DFT results

Crystal; Symmetry; System; Theory; Result
tetragonal PtPb2 intermetallic; I4/mcm; (100) surface, t_film = 10.5 Å; rev-vdW-DF2; WF 3.96 eV
tetragonal ZrPdAg intermetallic; I4mm; -; r2SCAN; "electronic density of states near the Fermi level (within about 0.2 eV) 0.427 states/eV per atom; average band velocity magnitude at E_F 4.893 10⁵ m/s"
trigonal Ga5AlP2Sb4; P3m1; -; HISS; "calculated largest energy gap near the Fermi level 0.220 eV; calculated highest occupied to lowest unoccupied eigenvalue gap 0.220 eV"
La3PtTe2; I4/mmm; -; PET-OMat-S (machine-learned potential); mean atomic volume 32.3 A^3/atom